α-cristobalite SiO2(101) with 4.9 single silanols per nm², band of the bend of OH bonded to Si (mixed with the Si-O stretch of OH bonded to Si; motion of the slab's own bonds; the 4th highest in wavenumber of 6 such; one mode per cell) at the reacting site before the step Si-O-H* + HfCl4 → Si-O-HfCl3* + HCl (earlier: SiCl4 binds at O-H and loses Cl as HCl, then H2O replaces the grafted group's Cl with OH, releasing HCl (three times)), 1.6 nm² cell by rev-vdW-DF2 (remark: such values missed their lab check in r2SCAN+rVV10) => harmonic frequency 982 cm^-1